DFT results

Rh substituting for Mg in wurtzite MgTe (P63mc) (1 in 18) was studied in HSE06, where its calculated widest gap near the Fermi level equals 1.686 eV, its calculated gap between filled and empty levels equals 1.686 eV, its net spin moment of the cell equals 3 μB and its largest spin moment on one atom equals 1.831 μB. Experiment gives undoped MgTe (β, wurtzite, P63mc) a band gap of 3.49 eV (direct).
Within HSE06, Sn replacing Ir (Sn_Ir) in monoclinic IrCuS2 (No. 11) (substituted fraction x = 1/8) is found to have a calculated widest gap near the Fermi level of 1.494 eV and a calculated gap between filled and empty levels of 0.000 eV.